compound, space group, functional, remark, calculated band gap [eV]
Sc3MgRu4, R-3m, r2SCAN, -, 0.00
Ag2MgSbSe4, I-4, HSE06, -, 0.00
rhombohedral RbTl2InBr6, #148, HSE06, -, 3.75
PtSc6Se5, C2/m, HSE06, -, 0.00
Li2CeUS4, P2/m, r2SCAN, -, 0.00
Na3La2TmTe6, C2/m, HSE06, 4f levels left out, 1.99
Ta6W3Ru, P21/m, r2SCAN, -, 0.00
AgCoS2, P63/mmc, HSE06, -, 1.27
rhombohedral Tm6SbO12, #148, r2SCAN, 4f levels left out, 0.00
monoclinic Tl3PuF7, #8, HSE06, -, 3.13
orthorhombic LaCu3Zn2, #63, r2SCAN, -, 0.00
orthorhombic ZrGa2, #74, r2SCAN, -, 0.00